Computed values

[the study of doping limits (r2SCAN, against HSE06's band edges)] MgCd3Se4 (P-43m): n-type doping limit below the conduction band minimum = -0.76 eV, p-type pinning energy relative to the VBM = 0.08 eV
[the study of doping limits (r2SCAN, against HSE06's band edges)] gamma-CuBr (F-43m): n-type doping limit below the conduction band minimum = 1.88 eV
[the study of doping limits (r2SCAN, against HSE06's band edges)] AgZn2AlSe4 (I-42m): n-type doping limit below the conduction band minimum = 0.66 eV, p-type pinning energy relative to the VBM = 0.47 eV, larger of the n-type and p-type doping limits = 0.66 eV
[the study of doping limits (r2SCAN+rVV10, against HSE06's band edges)] CdIn4As4Se (R3m): n-type doping limit below the conduction band minimum = -0.60 eV, p-type pinning energy relative to the VBM = 0.15 eV